DFT results

* intermetallic Hf$_{4}$Ni$_{4}$AlSn in P4/m, no. 83: BLYP electronic DOS in a window of about ±0.4 eV centered on the Fermi energy 0.555 states/eV per atom